underdense amorphous InGaZnO₄ of density 4.75 g/cm³, O atom (bonded to 1 Ga and 2 Zn; 3.62 Å from the defect) at interstitial H (charge -1; as H on metal; nearest metals Zn at 1.6 Å, In at 2.5 Å, Zn at 2.7 Å, Zn at 3.0 Å and In at 3.1 Å) by HSE06 on r2SCAN geometries (remark: such values missed their lab check; a learned potential made the glass; usually not the lowest form at this charge; includes a lasting rearrangement of the glass) => nuclear quadrupole coupling constant C_Q of ¹⁷O 4.04 MHz
non-crystalline In–Ga–Zn oxide with [In]:[Ga]:[Zn] = 1:1:2, O atom (bonded to 1 Ga and 2 Zn; 3.70 Å from the defect) at an O vacancy (charge 0; the missing O was bonded to 2 Ga and 1 Zn; nearest metals Ga at 1.5 Å, Ga at 1.8 Å, Ga at 3.2 Å, Zn at 3.3 Å and Zn at 3.4 Å) by LAK on r2SCAN geometries (remark: such values missed their lab check; a learned potential made the glass; includes a lasting rearrangement of the glass) => nuclear quadrupole coupling constant C_Q of ¹⁷O 4.92 MHz